First-principles data

1. clean Si(100)-p(2×2) with buckled dimers, Mo atom (bonded to 2 O and 2 Cl) of intact adsorbed MoO2Cl2, adsorbed at a surface density of 0.85 × 10¹⁴ per cm²: PBEsol ΔSCF on r2SCAN+rVV10 geometries (remark: not checked against measurements; at best metastable, as a reacted form is lower; less sure, as electrons probably drifted into a level that the hole pulls down; about the mean of a spin-split line; less sure for a transition metal in a compound) Mo 3d5/2 binding energy minus that of Mo coordinated by 2 O and 2 Cl in gas-phase MoO$_2$Cl$_2$ -4.39 eV
2. uncovered (110) face of niobium, Mo atom (in Cl4Mo; bonded to 4 Cl, and to 4 Nb of the surface) of the adsorbed product of the step MoCl5 → MoCl4* + Cl*, adsorbed at a surface density of 0.81 × 10¹⁴ per cm²: PBEsol ΔSCF on r2SCAN+rVV10 geometries (remark: not checked against measurements; the product may have lower forms; less sure for a transition metal in a compound) Mo 3d5/2 core-level shift vs. Mo bonded to 6 C in gaseous molybdenum hexacarbonyl (adsorbate-free surface work function added) -2.74 eV
3. Si$_{0.5}$Ge$_{0.5}$(100) with every Si–Ge dimer saturated by OH (on Si) and H (on Ge), adjacent dimers in a row oppositely oriented, Mo atom (in F6Mo; bonded to 6 F, and to Ge of the surface) of reacted MoF6 (split into F5Mo (on Ge) and F (on Si)), adsorbed at a surface density of 0.82 × 10¹⁴ per cm²: PBEsol ΔSCF on r2SCAN+rVV10 geometries (remark: not checked against measurements; one random arrangement of the alloy; other products may be lower; less sure, as electrons probably drifted into a level that the hole pulls down; functionals disagree widely; less sure for a transition metal in a compound) Mo 3d5/2 binding energy shift relative to Mo bonded to 6 F in gas-phase MoF$_6$ -7.32 eV
4. α-cristobalite SiO$_2$(101) surface with 4.9 single silanol groups per nm², Mo atom (in a molecule with no bond to the surface; bonded to 4 N) of intact adsorbed Mo(NMe2)4, adsorbed at a surface density of 0.61 × 10¹⁴ per cm²: r2SCAN ΔSCF on r2SCAN+rVV10 geometries (remark: not checked against measurements; less sure for a transition metal in a compound) core-level Mo 3d5/2 binding-energy shift (relative to Mo bonded to 4 N in gaseous Mo(NMe2)4) 0.22 eV, initial-state part of the Mo 3d5/2 shift (relative to Mo bonded to 4 N in gaseous Mo(NMe2)4) 0.76 eV, final-state (screening) part of the Mo 3d5/2 shift (relative to Mo bonded to 4 N in gaseous Mo(NMe2)4) -0.54 eV
5. amorphous HfO2 with 6.7 F per nm², Mo atom (bonded to 6 F, and to O of the surface) of intact adsorbed MoF6, coverage 0.84 per nm²: r2SCAN ΔSCF on r2SCAN+rVV10 geometries (remark: not checked against measurements; one small patch, and a learned potential made the glass; the surface is metastable, as it has a lower form; a bond of the surface opens; less sure, as electrons probably drifted into a level that the hole pulls down; less sure for a transition metal in a compound) Mo 3d5/2 binding energy shift relative to Mo bonded to 6 F in gas-phase MoF$_6$ -3.45 eV, final-state component ΔE$_{final}$ of the Mo 3d5/2 shift from Mo bonded to 6 F in MoF$_6$ gas -2.18 eV
6. pristine (110) facet of rutile-type TiO$_2$, Mo atom (in ClMoO2; bonded to 2 O and Cl, and to O of the surface) of reacted MoO2Cl2 (split into ClMoO2 (on O and Ti) and Cl (on Ti)), adsorbed at a surface density of 0.87 × 10¹⁴ per cm²: PBEsol ΔSCF on r2SCAN+rVV10 geometries (remark: not checked against measurements; other products may be lower; less sure, as electrons probably drifted into a level that the hole pulls down; less sure for a transition metal in a compound) Mo 3d5/2 binding energy minus that of Mo coordinated by 2 O and 2 Cl in gas-phase MoO$_2$Cl$_2$ -1.28 eV
7. bare Ag(111), Mo atom (in Cl4Mo; bonded to 4 Cl, and to 2 Ag of the surface) of the adsorbed product of the step MoCl5 → MoCl4* + Cl*, coverage 0.87 per nm²: RPBE ΔSCF on r2SCAN+rVV10 geometries (remark: not checked against measurements; may be in another magnetic state; the product may have lower forms; less sure for a transition metal in a compound) Mo 3d5/2 core-level shift vs. Mo bonded to 6 C in gaseous molybdenum hexacarbonyl (adsorbate-free surface work function added) -3.44 eV